Relaxed structures from a DFT study of these cases:
- AlCl3 adsorbed on a full inhibitor layer of aniline (bound by aniline → C6H6N* + ½ H2; 5.4 per nm²) on bare Cu(111)
- the reaction AlCl3 → AlCl2* + Cl* at a full inhibitor layer of aniline (bound by aniline → C6H6N* + ½ H2; 5.4 per nm²) on bare Cu(111)
- the reaction [C6H6N]* + AlCl3 → Cl* + [C6H6N]AlCl2 at a full inhibitor layer of aniline (bound by aniline → C6H6N* + ½ H2; 5.4 per nm²) on bare Cu(111)
- AlCl3 adsorbed on a full inhibitor layer of aniline (bound by aniline → C6H6N* + ½ H2; 5.4 per nm²), less one molecule per cell, on bare Cu(111)
- the reaction AlCl3 → AlCl2* + Cl* at a full inhibitor layer of aniline (bound by aniline → C6H6N* + ½ H2; 5.4 per nm²), less one molecule per cell, on bare Cu(111)
- the reaction [C6H6N]* + AlCl3 → Cl* + [C6H6N]AlCl2 at a full inhibitor layer of aniline (bound by aniline → C6H6N* + ½ H2; 5.4 per nm²), less one molecule per cell, on bare Cu(111)

They can include metastable forms and reference structures, such as a clean host or a free molecule. Learned potentials proposed many of the starting structures, and made any amorphous part.

A slab (AlC48Cl3Cu108H48N8), relaxed in r2SCAN+rVV10 with the first 54 atoms held:
216
Lattice="13.0813 0 0 -6.5407 11.3288 0 0 0 30" pbc="T T F"
Cu 2.907 0 6
Cu 7.267 0 6
Cu 11.628 0 6
Cu 0.727 1.259 6
Cu 5.087 1.259 6
Cu 9.448 1.259 6
Cu -1.454 2.518 6
Cu 2.907 2.518 6
Cu 7.267 2.518 6
Cu 0.727 3.776 6
Cu 5.087 3.776 6
Cu 9.448 3.776 6
Cu -1.454 5.035 6
Cu 2.907 5.035 6
Cu 7.267 5.035 6
Cu -3.634 6.294 6
Cu 0.727 6.294 6
Cu 5.087 6.294 6
Cu -1.454 7.553 6
Cu 2.907 7.553 6
Cu 7.267 7.553 6
Cu -3.634 8.811 6
Cu 0.727 8.811 6
Cu 5.087 8.811 6
Cu -5.814 10.07 6
Cu -1.453 10.07 6
Cu 2.907 10.07 6
Cu 1.454 0 8.056
Cu 5.814 0 8.056
Cu 10.174 0 8.056
Cu -0.727 1.259 8.056
Cu 3.634 1.259 8.056
Cu 7.994 1.259 8.056
Cu 1.454 2.518 8.056
Cu 5.814 2.518 8.056
Cu 10.174 2.518 8.056
Cu -0.727 3.776 8.056
Cu 3.634 3.776 8.056
Cu 7.994 3.776 8.056
Cu -2.907 5.035 8.056
Cu 1.454 5.035 8.056
Cu 5.814 5.035 8.056
Cu -0.727 6.294 8.056
Cu 3.634 6.294 8.056
Cu 7.994 6.294 8.056
Cu -2.907 7.553 8.056
Cu 1.454 7.553 8.056
Cu 5.814 7.553 8.056
Cu -5.087 8.811 8.056
Cu -0.727 8.811 8.056
Cu 3.634 8.811 8.056
Cu -2.907 10.07 8.056
Cu 1.454 10.07 8.056
Cu 5.814 10.07 8.056
Cu 6.554 1.211 10.129
Cu 10.891 1.229 10.071
Cu 2.173 1.278 10.127
Cu -0.001 2.476 10.108
Cu 4.35 2.495 10.093
Cu 8.708 2.519 10.066
Cu 6.486 3.738 10.12
Cu 10.906 3.739 10.076
Cu 2.184 3.777 10.101
Cu 4.32 4.993 10.144
Cu 8.716 5.043 10.094
Cu -0.009 5.053 10.09
Cu -2.232 6.283 10.111
Cu 2.184 6.308 10.134
Cu 6.542 6.288 10.087
Cu 0.023 7.549 10.145
Cu 4.354 7.533 10.08
Cu 6.53 8.747 10.147
Cu -2.185 8.798 10.073
Cu 2.167 8.787 10.087
Cu 4.392 10.041 10.098
Cu -4.35 10.059 10.095
Cu -6.531 11.325 10.106
Cu -2.213 11.301 10.119
Cu 2.147 11.32 10.071
Cu -4.36 7.561 10.17
Cu -0.025 10.045 10.15
Cu 9.427 1.255 12.05
Cu 0.7 3.756 12.037
Cu 7.268 9.999 12.042
Cu 2.905 10.127 11.989
Cu 5.105 1.205 12.064
Cu 7.263 2.486 12.125
Cu 11.615 2.505 12.098
Cu 9.426 3.774 12.053
Cu -1.48 5.018 12.07
Cu 7.231 4.963 12.053
Cu 5.107 6.228 12.056
Cu -1.452 7.507 12.056
Cu 5.088 11.277 12.124
Cu 2.84 0.066 12.152
Cu 2.955 2.594 12.162
Cu 2.815 5.128 12.199
Cu 0.673 6.287 12.237
Cu 3.003 7.635 12.154
Cu -3.581 8.827 12.176
Cu 0.779 8.782 12.229
Cu 5.157 8.758 12.231
Cu -1.499 10.032 12.165
Cu 0.737 1.256 12.261
Cu 5.086 3.735 12.306
Cu 9.391 6.277 12.282
Cu 7.272 7.447 12.298
Cu 0.719 11.269 12.291
N 1.936 0.706 13.847
N 3.971 8.41 13.801
N -2.581 9.562 13.839
N 3.917 3.24 13.903
N 1.75 5.874 13.859
N 0.723 9.999 13.88
Cl 11.694 1.254 14.043
N 8.342 7.023 14.014
H 7.361 9.561 13.95
H 2.22 6.735 14.128
H 3.605 9.321 14.07
H -0.226 9.724 14.132
H -3.004 10.458 14.076
H 5.677 1.2 14.191
H 2.385 1.556 14.176
H 0.438 3.519 14.163
H 3.348 4.037 14.184
H 4.764 5.833 14.151
H -1.544 7.105 14.216
Cl -2.331 4.601 14.34
H -4.277 7.898 14.25
H 9.48 0.101 14.399
Cl 8.25 2.262 14.414
H 7.116 4.641 14.365
C -5.687 10.107 14.9
C 1.422 0.048 14.967
C 4.237 7.745 15.007
C 5.229 1.554 15.122
C 4.289 2.585 15.088
C 0.661 4.051 15.091
C 1.321 5.282 15.051
C 4.611 6.408 15.067
C -1.739 7.657 15.137
C -2.255 8.953 15.058
C 1.409 10.117 15.106
C 8.094 6.381 15.194
C 7.523 5.088 15.273
C 2.49 10.979 15.272
Al 9.209 3.785 15.633
H 6.473 8.489 15.922
C 6.892 9.477 16.022
H 0.163 8.711 16.143
C 1.482 0.647 16.232
C 4.106 8.423 16.224
C 0.943 9.447 16.248
H 3.917 9.477 16.198
H -2.892 10.636 16.243
H 6.424 0.248 16.315
C 5.666 1.017 16.323
H 1.936 1.62 16.323
H -0.272 2.548 16.278
C 3.733 2.981 16.32
C 0.257 3.492 16.293
H 2.975 3.752 16.331
H 4.988 4.74 16.305
C 4.751 5.783 16.29
C 1.572 5.926 16.277
H 2.062 6.892 16.275
C -2.479 9.637 16.268
H -1.115 6.041 16.383
C 8.446 6.97 16.436
C -1.492 7.054 16.361
H -4.155 7.935 16.428
H 6.706 3.53 16.536
C 7.211 4.493 16.53
C 2.956 11.322 16.535
H 10.302 0.715 16.623
N 10.137 3.471 17.137
H -2.004 3.849 17.097
C 6.94 10.092 17.268
C 0.977 0.022 17.361
C 4.265 7.798 17.446
C 5.146 1.457 17.536
C 4.161 2.437 17.521
C 0.548 4.119 17.502
C 1.213 5.343 17.479
C 4.572 6.45 17.493
C -1.702 7.745 17.549
C -2.192 9.046 17.489
C 1.434 9.753 17.507
C 8.147 6.38 17.642
C 7.512 5.139 17.712
C 2.414 10.728 17.669
H 8.067 1.985 17.911
H 6.538 9.589 18.14
H 1.041 0.531 18.317
H 3.712 2.788 18.444
C 9.757 3.205 18.445
H 0.27 3.651 18.439
H 1.449 5.86 18.403
H 4.681 5.92 18.432
H 4.144 8.381 18.353
H 1.031 9.229 18.367
H -2.37 9.612 18.397
H 5.498 1.027 18.467
H -1.495 7.27 18.501
H 8.424 6.898 18.554
C 8.632 2.418 18.729
H 7.286 4.677 18.663
H 2.771 11.002 18.654
H -1.754 4.377 19.325
C 10.473 3.74 19.527
C 8.242 2.182 20.038
H 7.367 1.567 20.225
C 10.081 3.492 20.834
C 8.96 2.712 21.104
H 10.651 3.922 21.65
H 8.654 2.523 22.125

A slab (AlC42Cl3Cu108H42N7), relaxed in r2SCAN+rVV10 with the first 54 atoms held:
203
Lattice="13.0813 0 0 -6.5407 11.3288 0 0 0 27.5" pbc="T T F"
Cu 2.907 0 6
Cu 7.267 0 6
Cu 11.628 0 6
Cu 0.727 1.259 6
Cu 5.087 1.259 6
Cu 9.448 1.259 6
Cu -1.454 2.518 6
Cu 2.907 2.518 6
Cu 7.267 2.518 6
Cu 0.727 3.776 6
Cu 5.087 3.776 6
Cu 9.448 3.776 6
Cu -1.454 5.035 6
Cu 2.907 5.035 6
Cu 7.267 5.035 6
Cu -3.634 6.294 6
Cu 0.727 6.294 6
Cu 5.087 6.294 6
Cu -1.454 7.553 6
Cu 2.907 7.553 6
Cu 7.267 7.553 6
Cu -3.634 8.811 6
Cu 0.727 8.811 6
Cu 5.087 8.811 6
Cu -5.814 10.07 6
Cu -1.453 10.07 6
Cu 2.907 10.07 6
Cu 1.454 0 8.055
Cu 5.814 0 8.055
Cu 10.174 0 8.055
Cu -0.727 1.259 8.055
Cu 3.634 1.259 8.055
Cu 7.994 1.259 8.055
Cu 1.454 2.518 8.055
Cu 5.814 2.518 8.055
Cu 10.174 2.518 8.055
Cu -0.727 3.776 8.055
Cu 3.634 3.776 8.055
Cu 7.994 3.776 8.055
Cu -2.907 5.035 8.055
Cu 1.454 5.035 8.055
Cu 5.814 5.035 8.055
Cu -0.727 6.294 8.055
Cu 3.634 6.294 8.055
Cu 7.994 6.294 8.055
Cu -2.907 7.553 8.055
Cu 1.454 7.553 8.055
Cu 5.814 7.553 8.055
Cu -5.087 8.811 8.055
Cu -0.727 8.811 8.055
Cu 3.634 8.811 8.055
Cu -2.907 10.07 8.055
Cu 1.454 10.07 8.055
Cu 5.814 10.07 8.055
Cu 6.535 1.201 10.098
Cu 10.893 1.221 10.071
Cu 2.173 1.271 10.121
Cu -0.003 2.477 10.106
Cu 4.351 2.493 10.084
Cu 8.712 2.509 10.062
Cu 6.49 3.749 10.096
Cu 2.171 3.772 10.099
Cu 10.904 3.753 10.07
Cu 4.316 5 10.128
Cu 8.73 5.032 10.088
Cu 0.009 5.052 10.086
Cu -2.211 6.286 10.107
Cu 2.185 6.311 10.134
Cu 6.551 6.28 10.093
Cu 4.355 7.535 10.095
Cu -2.186 8.792 10.083
Cu 2.172 8.79 10.109
Cu -0.027 10.041 10.149
Cu 4.383 10.022 10.089
Cu -4.364 10.054 10.116
Cu -6.524 11.309 10.102
Cu -2.224 11.302 10.128
Cu 2.149 11.315 10.072
Cu 0.026 7.549 10.161
Cu -4.361 7.559 10.159
Cu 6.524 8.738 10.179
Cu 7.258 4.941 12.044
Cu 2.941 10.133 12.011
Cu 5.102 1.21 12.075
Cu 9.453 1.263 12.079
Cu 7.282 2.464 12.055
Cu 11.603 2.477 12.105
Cu 2.941 2.574 12.139
Cu 0.674 3.73 12.062
Cu 9.468 3.729 12.09
Cu -1.475 4.997 12.064
Cu 5.106 6.226 12.051
Cu -1.43 7.509 12.085
Cu 7.232 9.992 12.095
Cu 5.088 11.311 12.097
Cu 2.793 0.08 12.172
Cu 0.672 1.25 12.241
Cu 5.106 3.737 12.231
Cu 2.794 5.094 12.168
Cu -3.6 6.262 12.222
Cu 0.695 6.31 12.25
Cu 2.989 7.594 12.18
Cu -3.597 8.829 12.181
Cu -1.498 10.045 12.161
Cu 0.724 11.323 12.247
Cu 7.299 7.426 12.306
Cu 0.795 8.821 12.252
Cu 5.135 8.77 12.301
N 3.942 3.284 13.782
H 8.184 4.113 13.779
N 3.96 8.236 13.848
N -2.622 9.632 13.787
N 0.728 10.143 13.85
N 1.857 0.733 13.894
N 1.599 5.771 13.912
N 8.503 6.798 13.885
H -0.662 4.273 13.956
H 5.356 5.884 14.047
H -3.055 10.528 14.015
H 3.354 4.066 14.075
H 9.411 0.438 14.151
H 2.19 1.649 14.19
H 6.163 1.774 14.214
H 3.491 9.082 14.172
H -0.196 9.844 14.157
H 2.259 6.464 14.259
H -1.551 7.179 14.273
H -4.243 7.682 14.259
H -5.243 9.477 14.256
C 8.344 4.521 14.787
C 1.15 0.186 14.943
C -0.197 4.431 14.934
C 4.342 2.645 14.974
C 0.967 5.205 15.027
C 8.476 5.901 14.965
C 5.022 6.322 14.994
C 4.32 7.53 15.011
C -2.278 9.073 15.03
C -5.65 10.129 15.025
C 1.457 10.389 15.025
C 5.513 1.893 15.082
C 2.536 11.279 15.07
C -1.729 7.794 15.16
H 8.316 2.569 15.649
C 8.407 3.629 15.844
H 0.859 2.074 15.933
H -1.746 3.351 15.931
C 0.669 1.012 15.979
C 3.573 2.833 16.129
H 2.672 3.429 16.065
C -0.821 3.904 16.055
H 5.909 4.733 16.121
H 6.577 8.525 16.14
C 6.741 9.594 16.084
H -2.909 10.824 16.124
C 5.354 5.662 16.17
H 0.234 9.091 16.227
C -2.508 9.818 16.201
C 1.044 9.807 16.237
C 9.673 0.298 16.276
H 10.486 1.014 16.267
C 5.913 1.391 16.314
C 1.482 5.427 16.319
C 8.632 6.359 16.281
C 3.969 8.053 16.264
H 3.441 8.994 16.304
H 6.846 0.854 16.388
H 2.381 6.021 16.434
C -1.452 7.271 16.413
H -1.072 6.268 16.491
H 8.729 7.423 16.473
C -0.099 0.495 16.993
C 8.586 4.098 17.14
C 6.224 10.43 17.102
C -0.287 4.115 17.322
C 8.69 5.471 17.345
C 3.972 2.327 17.354
C 0.871 4.881 17.438
C 4.999 6.196 17.403
C 4.306 7.401 17.439
C -2.213 9.294 17.449
C 1.63 10.17 17.439
C 5.153 1.604 17.457
C 2.673 11.094 17.475
C -1.689 8.012 17.564
H -0.524 1.166 17.733
H 5.358 10.067 17.658
H 8.633 3.406 17.972
H 3.356 2.506 18.227
H -0.778 3.716 18.202
H 5.279 5.688 18.317
H 8.821 5.866 18.344
H -2.407 9.893 18.329
H 9.67 0.05 18.416
H 5.482 1.211 18.411
H 1.305 5.067 18.415
H 4.029 7.845 18.39
H 1.265 9.722 18.356
H -1.476 7.587 18.537
Al 7.09 10.212 19.116
Cl 7.518 8.152 19.285
Cl 2.229 0.14 19.395
Cl 5.415 10.866 20.258

A slab (AlC42Cl3Cu108H42N7), relaxed in r2SCAN+rVV10 with the first 54 atoms held:
203
Lattice="13.0813 0 0 -6.5407 11.3288 0 0 0 27.5" pbc="T T F"
Cu 2.907 0 6
Cu 7.267 0 6
Cu 11.628 0 6
Cu 0.727 1.259 6
Cu 5.087 1.259 6
Cu 9.448 1.259 6
Cu -1.454 2.518 6
Cu 2.907 2.518 6
Cu 7.267 2.518 6
Cu 0.727 3.776 6
Cu 5.087 3.776 6
Cu 9.448 3.776 6
Cu -1.454 5.035 6
Cu 2.907 5.035 6
Cu 7.267 5.035 6
Cu -3.634 6.294 6
Cu 0.727 6.294 6
Cu 5.087 6.294 6
Cu -1.454 7.553 6
Cu 2.907 7.553 6
Cu 7.267 7.553 6
Cu -3.634 8.811 6
Cu 0.727 8.811 6
Cu 5.087 8.811 6
Cu -5.814 10.07 6
Cu -1.453 10.07 6
Cu 2.907 10.07 6
Cu 1.454 0 8.055
Cu 5.814 0 8.055
Cu 10.174 0 8.055
Cu -0.727 1.259 8.055
Cu 3.634 1.259 8.055
Cu 7.994 1.259 8.055
Cu 1.454 2.518 8.055
Cu 5.814 2.518 8.055
Cu 10.174 2.518 8.055
Cu -0.727 3.776 8.055
Cu 3.634 3.776 8.055
Cu 7.994 3.776 8.055
Cu -2.907 5.035 8.055
Cu 1.454 5.035 8.055
Cu 5.814 5.035 8.055
Cu -0.727 6.294 8.055
Cu 3.634 6.294 8.055
Cu 7.994 6.294 8.055
Cu -2.907 7.553 8.055
Cu 1.454 7.553 8.055
Cu 5.814 7.553 8.055
Cu -5.087 8.811 8.055
Cu -0.727 8.811 8.055
Cu 3.634 8.811 8.055
Cu -2.907 10.07 8.055
Cu 1.454 10.07 8.055
Cu 5.814 10.07 8.055
Cu 0.025 0.002 10.137
Cu 8.681 -0.001 10.059
Cu 6.528 1.213 10.102
Cu 10.898 1.244 10.087
Cu -0.007 2.483 10.142
Cu 4.333 2.499 10.107
Cu 8.704 2.517 10.065
Cu 6.477 3.747 10.102
Cu 2.192 3.777 10.138
Cu 10.899 3.755 10.073
Cu 0.01 5.048 10.104
Cu 4.324 5.005 10.142
Cu 8.719 5.029 10.092
Cu -2.222 6.275 10.104
Cu 2.191 6.307 10.134
Cu 6.551 6.283 10.094
Cu 0.029 7.539 10.142
Cu 4.375 7.54 10.072
Cu -2.185 8.79 10.082
Cu 2.179 8.788 10.073
Cu -4.36 10.04 10.082
Cu -0.028 10.037 10.136
Cu 4.395 10.045 10.079
Cu -2.191 11.301 10.083
Cu 2.152 1.298 10.157
Cu 8.719 7.549 10.154
Cu 6.543 8.755 10.178
Cu 2.861 0.036 12.041
Cu 2.896 10.143 11.958
Cu 11.652 0.006 12.084
Cu 5.073 1.209 12.077
Cu 9.405 1.27 12.059
Cu 7.254 2.46 12.08
Cu 11.611 2.538 12.129
Cu 0.705 3.747 12.083
Cu 9.426 3.733 12.084
Cu 7.239 4.933 12.05
Cu -1.464 5.012 12.074
Cu 5.116 6.233 12.066
Cu -1.43 7.495 12.053
Cu 3.04 7.636 12.112
Cu -5.779 10.034 12.111
Cu 2.835 5.132 12.211
Cu 9.435 6.235 12.235
Cu -3.615 8.797 12.171
Cu 0.804 8.8 12.186
Cu 5.167 8.79 12.232
Cu -1.534 10.037 12.167
Cu 0.672 11.315 12.238
Cu 2.91 2.515 12.288
Cu 5.067 3.722 12.261
Cu 0.702 6.282 12.279
Cu 7.278 7.448 12.308
Cu 0.738 1.242 12.437
N 3.934 8.458 13.795
N -2.648 9.402 13.818
N 0.565 10.104 13.793
N 3.893 3.308 13.87
H 7.082 4.391 13.918
N 1.918 6.076 13.86
N 8.374 6.804 13.887
H -1.617 6.848 13.979
H 2.398 6.965 13.998
H 3.381 9.287 14.001
H -0.291 9.583 13.99
H 3.444 4.189 14.121
H -3.106 10.244 14.165
Cl 10.955 0.123 14.275
H 5.051 0.873 14.306
H -4.297 7.658 14.26
H 5.257 6.163 14.369
H 6.839 10.02 14.356
H 0.735 3.821 14.489
H 8.242 1.079 14.574
N 0.769 1.328 14.62
Cl 11.071 3.446 14.635
H 1.407 2.111 14.755
C 7.627 4.658 14.834
C -1.668 7.408 14.921
C 8.242 5.907 14.956
C 4.428 8.039 15.046
C -2.207 8.7 14.957
C 4.293 2.74 15.094
C 1.643 5.612 15.148
C 1.086 10.411 15.07
C 4.883 1.477 15.202
C 5.073 6.814 15.228
Al 12.105 1.65 15.288
C -5.755 10.289 15.295
C 8.173 0.331 15.363
C 1.051 4.375 15.37
C 1.198 0.272 15.51
H 7.068 2.812 15.752
C 7.573 3.759 15.887
H 0.492 8.527 15.898
H -0.93 5.738 16.027
C -1.292 6.754 16.084
H 2.431 7.353 16.131
H 7.089 8.336 16.126
C 0.934 9.491 16.113
H 3.709 9.793 16.077
H 3.659 4.462 16.215
C 8.742 6.245 16.223
C 4.211 8.841 16.181
C -2.34 9.302 16.212
C 4.103 3.477 16.274
C 1.985 6.382 16.271
C 7.445 9.342 16.302
H -2.774 10.29 16.262
C 5.282 0.99 16.44
H -3.901 7.221 16.373
H 5.754 0.022 16.504
C 5.453 6.398 16.498
H 5.939 5.441 16.615
C 1.837 0.592 16.715
C 8.574 0.639 16.653
C 0.834 3.918 16.66
H 2.207 1.598 16.876
H 9 1.613 16.854
H 0.387 2.952 16.851
C 8.116 4.095 17.122
C 8.687 5.353 17.281
C -1.419 7.376 17.322
Cl 11.739 1.307 17.352
C 4.59 8.42 17.443
C -1.949 8.657 17.374
C 1.313 9.811 17.407
C 4.498 2.984 17.505
C -5.109 9.693 17.536
C 5.092 1.731 17.6
C 1.764 5.924 17.557
C 5.207 7.187 17.615
C -4.616 10.979 17.727
C 1.874 11.052 17.687
C 1.187 4.678 17.767
H 8.057 3.401 17.952
H 9.097 5.651 18.24
H -1.123 6.853 18.223
H 1.172 9.077 18.195
H -5.054 8.954 18.327
H 4.403 9.073 18.289
H -2.073 9.167 18.324
H 4.343 3.594 18.389
H 2.055 6.55 18.394
H 5.419 1.336 18.555
H 5.513 6.846 18.598
H -4.155 11.26 18.668
H 2.187 11.306 18.693
H 1.013 4.296 18.766

A slab (AlC42Cl3Cu108H42N7), relaxed in r2SCAN+rVV10 with the first 54 atoms held:
203
Lattice="13.0813 0 0 -6.5407 11.3288 0 0 0 27.5" pbc="T T F"
Cu 2.907 0 6
Cu 7.267 0 6
Cu 11.628 0 6
Cu 0.727 1.259 6
Cu 5.087 1.259 6
Cu 9.448 1.259 6
Cu -1.454 2.518 6
Cu 2.907 2.518 6
Cu 7.267 2.518 6
Cu 0.727 3.776 6
Cu 5.087 3.776 6
Cu 9.448 3.776 6
Cu -1.454 5.035 6
Cu 2.907 5.035 6
Cu 7.267 5.035 6
Cu -3.634 6.294 6
Cu 0.727 6.294 6
Cu 5.087 6.294 6
Cu -1.454 7.553 6
Cu 2.907 7.553 6
Cu 7.267 7.553 6
Cu -3.634 8.811 6
Cu 0.727 8.811 6
Cu 5.087 8.811 6
Cu -5.814 10.07 6
Cu -1.453 10.07 6
Cu 2.907 10.07 6
Cu 1.454 0 8.055
Cu 5.814 0 8.055
Cu 10.174 0 8.055
Cu -0.727 1.259 8.055
Cu 3.634 1.259 8.055
Cu 7.994 1.259 8.055
Cu 1.454 2.518 8.055
Cu 5.814 2.518 8.055
Cu 10.174 2.518 8.055
Cu -0.727 3.776 8.055
Cu 3.634 3.776 8.055
Cu 7.994 3.776 8.055
Cu -2.907 5.035 8.055
Cu 1.454 5.035 8.055
Cu 5.814 5.035 8.055
Cu -0.727 6.294 8.055
Cu 3.634 6.294 8.055
Cu 7.994 6.294 8.055
Cu -2.907 7.553 8.055
Cu 1.454 7.553 8.055
Cu 5.814 7.553 8.055
Cu -5.087 8.811 8.055
Cu -0.727 8.811 8.055
Cu 3.634 8.811 8.055
Cu -2.907 10.07 8.055
Cu 1.454 10.07 8.055
Cu 5.814 10.07 8.055
Cu 0.012 0.002 10.121
Cu 6.539 1.213 10.099
Cu 10.895 1.235 10.073
Cu 2.167 1.295 10.126
Cu 0.016 2.495 10.089
Cu 4.343 2.499 10.101
Cu 8.719 2.533 10.083
Cu 6.485 3.749 10.103
Cu 2.189 3.777 10.144
Cu 10.903 3.761 10.062
Cu 0.009 5.041 10.114
Cu 4.324 5.003 10.141
Cu 8.724 5.037 10.113
Cu -2.217 6.279 10.108
Cu 2.195 6.305 10.129
Cu 6.547 6.28 10.094
Cu 0.031 7.541 10.14
Cu 4.369 7.542 10.078
Cu -2.193 8.796 10.082
Cu 2.175 8.791 10.083
Cu -4.367 10.036 10.076
Cu -0.026 10.037 10.148
Cu 4.391 10.047 10.087
Cu -2.183 11.299 10.077
Cu 2.142 11.327 10.063
Cu 8.724 7.539 10.194
Cu 6.528 8.752 10.169
Cu 2.871 0.03 12.017
Cu -1.425 7.542 12.038
Cu 2.902 10.149 11.976
Cu 11.631 -0.001 12.116
Cu 5.088 1.213 12.068
Cu 9.425 1.265 12.066
Cu -1.416 2.498 12.066
Cu 7.252 2.462 12.083
Cu 0.7 3.706 12.118
Cu 9.416 3.699 12.117
Cu 7.224 4.936 12.06
Cu -1.398 5.032 12.073
Cu 5.09 6.235 12.066
Cu 3.015 7.63 12.117
Cu 7.284 10.029 12.083
Cu 2.813 5.117 12.21
Cu -3.618 8.82 12.202
Cu 0.797 8.821 12.218
Cu -1.533 10.052 12.176
Cu 0.779 1.215 12.314
Cu 2.926 2.511 12.261
Cu 5.059 3.726 12.253
Cu 0.708 6.304 12.256
Cu 9.399 6.308 12.331
Cu 7.234 7.467 12.282
Cu 5.132 8.785 12.259
Cu 0.691 11.327 12.251
N 3.851 8.418 13.823
N -2.668 9.526 13.841
N 0.585 10.152 13.83
N 3.87 3.317 13.855
H 6.783 4.633 13.92
Cl -2.659 4.721 13.886
N 1.857 6.011 13.862
H 2.339 6.903 13.972
N 8.123 7.012 13.956
H -1.479 7.085 14.003
H 3.301 9.256 14.003
H -0.3 9.683 14.025
H 3.414 4.196 14.101
H -3.127 10.377 14.163
H 5.012 0.882 14.284
Al -0.752 1.79 14.316
H 8.538 7.856 14.345
H 7.055 9.894 14.419
Cl 4.685 11.228 14.38
N 1.04 1.202 14.517
H 5.163 6.15 14.453
H 8.482 1.042 14.571
H 1.703 1.963 14.646
H 0.778 3.72 14.688
C 7.404 4.827 14.807
C 8.021 6.072 14.977
C -1.676 7.569 14.962
C -2.28 8.829 15.001
C 4.266 2.75 15.078
C 4.324 8.023 15.089
C 1.103 10.463 15.107
C 4.85 1.485 15.181
C 1.578 5.616 15.178
C 4.971 6.808 15.302
C 8.306 0.332 15.377
C -5.696 10.247 15.395
C 1.06 4.371 15.512
C 1.236 0.245 15.555
H 6.977 2.888 15.603
C 7.456 3.843 15.779
Cl 11.373 2.65 16.022
H 2.209 7.492 16.003
H 0.312 8.675 15.985
H -0.938 5.883 16.051
C -1.349 6.881 16.121
H 3.555 9.772 16.093
H 3.643 4.474 16.203
C 8.613 6.322 16.225
C 1.864 6.498 16.231
C 4.077 8.835 16.213
C 0.834 9.599 16.178
C 4.084 3.489 16.258
H 6.998 8.374 16.339
C -2.513 9.388 16.264
H -2.992 10.355 16.329
C 5.259 0.997 16.415
H -4.005 7.281 16.402
H 5.725 0.027 16.476
C 7.35 9.386 16.48
C 5.339 6.413 16.582
C 8.687 0.648 16.674
H 5.833 5.464 16.721
C 1.722 0.653 16.802
H 9.202 1.581 16.849
C 0.916 3.992 16.839
H 2.111 1.656 16.922
C 8.075 4.101 16.998
H 0.523 3.018 17.077
C 8.634 5.355 17.215
C -1.565 7.463 17.365
C -2.145 8.724 17.423
C 4.487 2.993 17.486
C 4.438 8.434 17.486
C 1.198 9.928 17.473
C 5.08 1.74 17.575
C 1.717 6.127 17.552
C 5.071 7.213 17.684
C -5.34 9.822 17.739
C 1.861 11.122 17.732
H 8.09 3.342 17.77
C 1.255 4.855 17.871
C -4.851 11.115 17.886
H 9.114 5.584 18.16
H 1.968 6.84 18.328
H -1.295 6.927 18.267
H 4.218 9.089 18.321
H 0.956 9.242 18.278
H 4.343 3.604 18.37
H -2.336 9.2 18.379
H 5.412 1.343 18.527
H 7.694 9.145 18.584
H 8.689 0.061 18.742
H 5.362 6.887 18.676
H 2.05 0.133 18.848
H 1.147 4.539 18.901
